Calculated properties

When HfC [Fm3̄m, cubic] (tensile axis ∥ [111], all other σij = 0) is calculated with DFT (PBEsol) (remark: past the first instability in r2SCAN), the tensile stress (true) at 17.5% extension is 62.8 GPa, the tensile stress (true) at 20% extension is 68.4 GPa, the tensile stress (true) at 22.5% extension is 73.0 GPa, the tensile stress (true) at 25% extension is 76.8 GPa, the tensile stress (true) at 27.5% extension is 79.9 GPa and the tensile stress (true) at 30% extension is 82.1 GPa.
We ran CCSD(T)//ωB97X-D3(BJ) on the gas-phase dissociative electron attachment e⁻ + AuMe(PMe3) → Au(PMe3) + CH3⁻ (remark: not checked against measurements) and found that its thermodynamic threshold energy at 0 K is 3.20 eV.
We ran r2SCAN meta-GGA on GaN (space group P63mc) with 1.39% Hf occupancy of the Ga sites (6.1×10²⁰ Hf atoms per cm³) (neutral dopants on a regular lattice, r2SCAN cell of the dopant-free crystal, SOC off) (remark: the same calculation in HSE06 missed its lab check) and found that its Fermi energy EF above the valence-band maximum (VBM) is 3.313 eV, its optical band gap widening is 1.108 eV, its optical effective mass of electrons m*_opt is 0.374 m₀ and its bare free-carrier plasmon energy is 1.50 eV.
When the dissociation of adsorbed H₂O₂ into 2 adsorbed OH on Ir(111) at a Cp precoverage of 1.9 nm⁻² (surface cell area 1.61 nm²) is calculated with harmonic transition-state theory on optB88-vdW//rev-vdW-DF2 (remark: the same calculation in rev-vdW-DF2 missed its lab check on clean surfaces' barriers; the layer has a lower arrangement that the search missed; any barrier to entering the layer is left out), the log10(sr) at 300 °C, with sr the reactive sticking coefficient without blocking by the layer is 0.0.
We ran r2SCAN on HSE06 geometries on cadmium incorporated on the silicon sublattice (Cd_Si) in 4H-SiC [P6₃mc, hexagonal] (4H polytype, charge +1, spin 3/2, on the hexagonal site of Si, about C3v symmetry, nucleus: Si with 4 C at 1.86 to 1.88 Å, 1.86 Å from the atom with the most spin, mean of 3 alike, the higher in isotropic coupling's size of 2 such) and found that its net spin within the atom's Voronoi cell is 0.005 electrons.
We ran rev-vdW-DF2 on H* on Rh(111) in the presence of 2.5 adsorbed Me-amd per nm² (1.57 nm² cell, Me-amd: N,N'-dimethylacetamidinate) (remark: this method missed its lab check on clean surfaces) and found that its formation energy referenced to gas-phase H₂ is -0.51 eV.
We ran harmonic transition-state theory on r2SCAN+rVV10//rev-vdW-DF2 on the reaction H₂* → 2 H* on Ru(101̄5) precovered with 1.8 dmbd per nm² (1.69 nm² cell, dmbd: 2,3-dimethylbutadiene) (remark: the same calculation in rev-vdW-DF2 missed its lab check on clean surfaces' barriers; no saddle was found on the path) and found that its log10 of the reverse rate constant in s⁻¹ at 300 °C, per site at unit coverages is 6.1 and its log10(sr) at 300 °C, with sr the reactive sticking coefficient without blocking by the layer is 0.0.
We ran r2SCAN+rVV10 on a bilayer of PtSSe (S-Pt-Se from the bottom) in AbC BcA stacking (stacking notation starts at the bottom, capitals mark anions) (remark: not checked against measurements) and found that its total energy relative to the AbC AbC-stacked bilayer is 20.14 meV per unit cell, its electrostatic potential of the top vacuum region relative to the bottom one is 1287.6 mV and its transferred electron density Δn (bottom layer → top layer) is 5.29 ×10¹² cm⁻².
When randomly placed Ti atoms on Ni sites in NiSi [Pnma, orthorhombic] (12.0 defects per 100 lattice sites, i.e. 24% of the Ni sublattice) is calculated with DFT (PBEsol) (remark: the lattice partly rebuilt itself on relaxing; a cell changed shape, which a film might not allow), the typical Ti–Ti nearest-neighbor distance is 2.85 Å, the typical dNN(Ti→Ni) is 2.68 Å, the typical dNN(Ti→Si) is 2.48 Å, the typical Ni–Ni nearest-neighbor distance is 2.62 Å, the typical dNN(Ni→Si) is 2.28 Å and the typical Si–Si nearest-neighbor distance is 2.55 Å.
We ran optB86b-vdW on r2SCAN geometries on In on Ta's site in TaN [P-6m2] (remark: not checked against measurements) and found that its solution energy of In relative to bulk In and bulk Ta is 5.23 eV.
We ran r2SCAN + T-matrix on iron incorporated on the indium sublattice (Fe_In) in bixbyite In₂O₃ [Ia3̄, cubic] (indium site of point symmetry S₆, charge-neutral, total spin moment 5 μB per defect) (remark: not checked against measurements; leaves out scattering by the defect's spin or reorientation) and found that its first (lowest) phonon-scattering resonance frequency, from phase shifts, whether sharp or broad is 3.7 THz.
When the zinc–vacancy complex (Zn_Cu–V_Cu) in cuprite Cu₂O (charge 0, atom: Zn with 4 O at 2.02 Å, part of the defect) is calculated with HSE06 ΔSCF on r2SCAN geometries (remark: such values missed their lab check, which had only other elements), the Zn 2p core-level shift with respect to Zn_Cu in the +1 charge state is -1.55 eV.
When an added Ir atom in a-GeSe₂ (charge state q = -1, electron chemical potential at midgap, average over the cells' most stable sites) is calculated with PBEsol on r2SCAN geometries (remark: not checked against measurements; a learned potential made the glass; the guest binds to a flaw of the glass in some cells), the E_sol (ref. bulk Ir) is -0.40 eV and the solution energy relative to a free Ir atom is -8.78 eV.
When Na on B's site in cubic BAs [F-43m] (charge -2, Na relaxed off the site, like an interstitial beside a vacancy, no free-carrier scattering, 1e20 defects/cm³) is calculated with PBEsol (partly with r2SCAN force constants) + T-matrix and Boltzmann transport (remark: the same calculation in r2SCAN missed its lab check on dopants that give free carriers; from a small supercell, whose images affect the defect strongly; rough, as a distortion around the defect is nearly unstable), the lattice thermal conductivity at 300 K with defect scattering from the mass difference only is 955 W/mK and the κ_lat at 300 K with the defect modeled as a pure force-constant perturbation is 91.2 W/mK.
When cleavage on the (0001) plane of GeTe [R3m] (polar rhombohedral structure, cut between atomic planes 2.24 Å apart, with Ge outermost on one side and Te on the other) is calculated with r2SCAN+rVV10 on r2SCAN geometries (remark: not checked against measurements; may depend on the slab's thickness), the sum of the unrelaxed surface energies of the two cleavage faces (γ1 + γ2) is 0.843 J/m2.
We ran B3LYP-D4/C-PCM on transition state no. 3 in the aqueous OH⁻ reaction that cleaves the homonuclear Si-Si bond of SiF₃-SiH₂SiH₃, a silicon cluster model (3 further explicit waters, etchant at 1 mol/L, associative path; at this point: Si-Si breaks) and found that its Si–Si_LG distance (LG: leaving group) is 3.272 Å and its modulus of the imaginary frequency ωi is 121 cm-1.
We ran transition-state theory with Eckart tunneling on ωB97M-V//ωB97X-D3(BJ) on the gas-phase ligand exchange NbCp(CO)4 + AlH3 → NbH(CO)4 + AlH2Cp (remark: not checked against measurements; in ωB97M-V at 300 °C it's limited by the products' separation, so only an upper bound) and found that its log10 k_HPL at 100 °C (k in cm³/molecule/s) is -39.8, its log10 k_HPL at 200 °C (k in cm³/molecule/s) is -32.7, its log10 k_HPL at 300 °C (k in cm³/molecule/s) is -28.1 and its log10 k_HPL at 400 °C (k in cm³/molecule/s) is -24.9.
We ran rev-vdW-DF2 on an ordered monolayer of the amine C18H39N (R-NH2 → RNH2*, R = octadecyl) on bare monoclinic ZrO2(001) (3.73 molecules per nm², 1 per cell) (remark: not checked against measurements; the surface may rebuild to a lower form) and found that its reaction energy per molecule relative to the uncoated surface and gas-phase molecules (negative = favorable) is -2.88 eV and its area-normalized reaction energy with respect to the uncoated substrate and the vapor (negative values favorable) is -10.7 eV/nm².
We ran r2SCAN meta-GGA on an In atom (with a share of the trapped electrons; neighbours O at 2.06, 2.09 and 2.15 Å; nearest metal In at 2.92 Å; 1.46 Å from the defect) at an O vacancy (charge 0; the missing O was bonded to 3 In and 1 Ga; nearest metals In at 1.5 Å, Ga at 1.8 Å, In at 2.3 Å, In at 2.4 Å and Zn at 3.0 Å) in a-In–Ga–Zn–O with cation ratio In:Ga:Zn = 3:1:2 (remark: a learned potential made the glass; it may ionize in a larger cell) and found that its s-electron gain inside the atomic sphere vs. the same atom with no defect is 0.13.
We ran transition-state theory with Eckart tunneling on r2SCAN-D4//ωB97X-D3(BJ) on the formation of Ni(C₂H₅)Cl₂I from NiCl₂ and CH₃CH₂I by gas-phase oxidative addition (remark: the same calculation in ωB97M-V missed its lab check on rates; may be far slower at low pressure; backside and radical paths weren't searched) and found that its log10 k_HPL at 100 °C (k in cm³/molecule/s) is -18.3, its log10 k_HPL at 200 °C (k in cm³/molecule/s) is -17.2, its log10 k_HPL at 300 °C (k in cm³/molecule/s) is -16.5 and its log10 k_HPL at 400 °C (k in cm³/molecule/s) is -15.9.
We ran r2SCAN meta-GGA on an O atom (bonded to 1 In and 3 Zn at 1.97 to 2.22 Å) in amorphous In-Zn oxide (In:Zn = 1:3) (defect-free, quenched sample 5) (remark: such values missed their lab check; a learned potential made the glass) and found that its ¹⁷O C_Q is -2.09 MHz and its EFG asymmetry parameter η is 0.53.
When palladium incorporated on the gallium sublattice (Pd_Ga) in cubic GaAs (M_tot = 2 μ_B at q = +1, M_tot = 3 μ_B at q = 0) is calculated with HSE06 hybrid DFT (remark: the spin is unsure), the configuration-coordinate difference ΔQ between the q = +1 and q = 0 equilibrium geometries is 1.78 amu^½ Å and the largest atom displacement on changing charge state, +1/0 is 0.07 Å.
We ran r2SCAN+rVV10 on a short-circuited WN(0001)/Zn₀.₆₇Mg₀.₃₃O(0001)/WN(0001) capacitor with a wurtzite film and W-terminated electrodes (8 cation layers, ordered alloy with the minority cation in zigzag chains, NiAs-structure WN electrodes strained to the film's in-plane lattice, single domain) (remark: not checked against measurements; an interface reacted) and found that its out-of-plane lattice strain in the center of the film relative to bulk under the same in-plane strain is 0.2 %.
We ran r2SCAN meta-GGA on SrF₂ [Fm3̄m, cubic] (fluorite phase, (001)[100] shear deformation with the remaining strain components free to relax) and found that its ΔV/V0 at shear strain γ = 21% is 1.2 % and its ΔV/V0 at shear strain γ = 24.5% is 1.6 %.
When ZnO [P6₃mc, hexagonal] (WZ, uniaxial strain ⊥ (101̄0), laterally clamped) is calculated with r2SCAN meta-GGA, the volume strain εV in tension at ε = 1.2% is 1.2 %, the volume strain εV in tension at ε = 3% is 3.0 %, the volume strain εV in tension at ε = 6% is 6.0 %, the volume strain εV in tension at ε = 9% is 9.0 %, the volume strain εV in tension at ε = 12% is 12.0 % and the volume strain εV in tension at ε = 15% is 15.0 %.
When Si₃H₈* + Cl* → SiH₃SiH₂SiH₂* + HCl* on Si-terminated Mo₃Si(110) with a Cl precoverage of 8.9 per nm² (surface cell area 1.35 nm²) is calculated with harmonic transition-state theory on rev-vdW-DF2 (remark: this method missed its lab check on clean surfaces' barriers; the surface itself rearranges; the layer rearranges into a higher form than its reference, and a lower one may exist; an adsorbed state may be short-lived; the barrier may be too high, as the path starts above the reactants' lowest state), the log10 of the reverse rate constant in s⁻¹ at 300 °C, per site at unit coverages is -17.2.
When the reaction O-Sc(C5H5)2* + H2O → O-Sc(C5H5)(OH)* + CpH (co-reactant's ligand exchange; following O-H* + ScCp3 → O-Sc(C5H5)2* + CpH; the grafted Sc is bonded to one O and one OH of the surface) on low-cristobalite SiO₂(101) carrying 4.9 single (Q³) SiOH groups per 100 Å² (1.63 nm² supercell) is calculated with transition-state theory on rev-vdW-DF2//r2SCAN+rVV10 (remark: r2SCAN+rVV10 missed its lab check on barriers; the products lie above the transition state), the log10(r/s⁻¹) per free site from the gas at 1 Torr and 300 °C is 3.9, the log10(r/s⁻¹) per free site from the gas at 1 Torr and 400 °C is 3.6, the lg(k/s⁻¹) for passage over the barrier from the adsorbed state at 100 °C is 2.2, the lg(k/s⁻¹) for passage over the barrier from the adsorbed state at 200 °C is 4.2, the lg(k/s⁻¹) for passage over the barrier from the adsorbed state at 300 °C is 5.5 and the lg(k/s⁻¹) for passage over the barrier from the adsorbed state at 400 °C is 6.4.
When cubic rocksalt (B1) GaN with zinc and tungsten substituting 37.5% and 12.5% of the cations, respectively (0 GPa, Ga₂₄Zn₁₈W₆N₄₈ quasirandom supercell, single configuration) is calculated with r2SCAN+rVV10, the effective coordination number of Ga is 4.7, the mean bond distance of Ga to its bonded neighbours is 2.037 Å, the effective coordination number of Zn is 4.7, the mean bond distance of Zn to its bonded neighbours is 2.152 Å, the effective coordination number of W is 4.3 and the mean bond distance of W to its bonded neighbours is 1.942 Å.
When the elementary step SiH₂Cl₂(ads) → SiHCl₂(ads) + H(ads) on CO-precovered (5.7 nm⁻²) δ-Ni₂Si(100) with Ni termination, indexed in the b < a < c setting (surface cell area 1.05 nm²) is calculated with rev-vdW-DF2 (remark: not checked against measurements; the layer rearranges into a higher form than its reference, and a lower one may exist; an adsorbed state may be short-lived), the energy of reaction with all species adsorbed separately is -0.04 eV.
When TiI₄ adsorbed on the Si-terminated (111) face of C54-type TiSi₂ after preadsorption of 5.9 I atoms per nm² (surface cell area 1.36 nm²) is calculated with RPBE//rev-vdW-DF2 (remark: the same calculation in rev-vdW-DF2 missed its lab check on clean surfaces; an adsorbed state may be short-lived; the layer has a lower arrangement that the search missed; it binds differently on the clean surface), the ΔΔE_ads vs. clean surface (positive = weaker binding) is 0.43 eV.
When an O atom (bonded to C and Si) of intact adsorbed SiPh(OMe)3 on Al₂O₃ (amorphous, 7.2 surface OH per nm²) (adsorbed at an areal density of 0.45/nm²) is calculated with r2SCAN on r2SCAN+rVV10 geometries (remark: one small patch, and a learned potential made the glass; the surface is metastable, as it has a lower form), the ground-state partial charge on O from Bader analysis is -1.38 e, the Bader charge on O in the core-hole state, including the charge of the hole is -0.77 e and the core-hole-induced increase in the adsorbate's Bader electron count (overestimates CT) is 0.07.
We ran r2SCAN+rVV10 on a shorted capacitor of wurtzite AlN (0001) between Ru(0001) electrodes (8 cation planes thick, hcp Ru strained to fit the film, abrupt single-domain model, with 1/3 N added for each outermost cation at its top interface, polarized toward the top interface) (remark: not checked against measurements; includes any change in the interface's reconstruction) and found that its energy of the N-enriched interface relative to the stoichiometric one (N₂ reservoir at 0 K, no corrections) is -1.16 eV per N added.